First-principles data

polar orthorhombic (Pca21) ZrO$_2$ with Al on 6.25% of the cation sites and compensating vacancies on 1.56% of the O sites, with the dopants filling adjacent cation planes in turn, normal to the polar phase's b axis, stress-free, Zr30Al2O63 cell, uniform polarization reversal with oxygen crossing the cation planes, through Pbcm by DFT-LDA (remark: the same calculation in r2SCAN+rVV10 missed its lab check; real films switch at far lower fields) => intrinsic coercive field from the maximum slope of the switching path, forward 14.3 MV/cm, E$_c$,int from the path's maximum slope, backward direction 16.3 MV/cm
Ca,Nb-codoped polar orthorhombic ZrO$_2$ (Pca2₁) with 6.25% Ca and 12.5% Nb on the cation sites, stress-free, one quasi-random Zr26Nb4Ca2O64 cell, uniform polarization reversal through the tetragonal structure by GGA-PBEsol (remark: the same calculation in r2SCAN+rVV10 missed its lab check; real films switch at far lower fields) => intrinsic coercive field from the maximum slope of the switching path, forward 9.4 MV/cm, E$_c$,int from the path's maximum slope, backward direction 8.7 MV/cm
HfO$_2$:Sc (Pca2₁, 6.25% cation-site substitution, 1.56% of O sites vacant for charge balance), (001) film at -1% biaxial strain, one quasi-random Hf30Sc2O63 cell, uniform polarization reversal with oxygen crossing the cation planes, through Pbcm by r2SCAN+rVV10 (remark: this method missed its lab check; real films switch at far lower fields) => intrinsic coercive field from the maximum slope of the switching path, forward 19.8 MV/cm, E$_c$,int from the path's maximum slope, backward direction 20.2 MV/cm
Hf$_{0.25}$Zr$_{0.75}$O$_2$:Ga (Pca2₁, 6.25% cation-site substitution, 1.56% of O sites vacant for charge balance), stress-free, one quasi-random Zr23Hf7Ga2O63 cell, uniform polarization reversal with the polar and spacer layers swapping roles by GGA-PBEsol (remark: the same calculation in r2SCAN+rVV10 missed its lab check; real films switch at far lower fields) => intrinsic coercive field from the maximum slope of the switching path, forward 6.2 MV/cm, E$_c$,int from the path's maximum slope, backward direction 4.7 MV/cm